DFT results

vdW-DF3-opt2 gives Bi2SnSe4 (#166) a V/N of 28.3 Å³/atom.
r²SCAN, against HSE06's band edges predicts that a Ni interstitial in AgCu2SbSe4 (#121) has a donor energy level below the bottom of the conduction band of 0.04 eV and an energy separation between the deepest defect level and the nearest band edge of 0.04 eV.
Experiment gives the (110) surface of GaAs (F-43m) an ionisation energy of 5.47 eV (single crystal, (110) face, cleaved surface, photoelectric yield spectra). DFT (r2SCAN) predicts that a (110)-oriented surface of GaAs has an IP of 5.15 eV.
DFT (r2SCAN) predicts that a B interstitial in Sc2GeN (#194) has a binding energy of an extra boron atom to the host lattice of -0.50 eV, a partial atomic volume of a single added B atom of 6.5 Å³ and a net cell magnetic moment change ΔM for one added B atom of 0.00 μB.
DFT (r2SCAN) predicts that LaPtTlH2 (#194) has a density ρ of 10.94 g/cm3, a ΔE vs. competing phases of 1 meV per atom, a cohesive energy of 3.93 eV/atom and a DOS(E_F) of 0.46 per eV per atom.
DFT (r2SCAN) predicts that SrPt6B4 (#164) has an A({0001})/A_total from the Wulff construction of 5.1 %.
RPBE predicts that a (110)-oriented surface of LaRhGa3 (#63) has a RPBE-calculated adsorption energy E_ads for OH of -0.67 eV.
DFT (r2SCAN) gives a neutral Al vacancy in ZnAl2GeN4 (#121) a change in total cell magnetization due to one vacancy of 3 μB.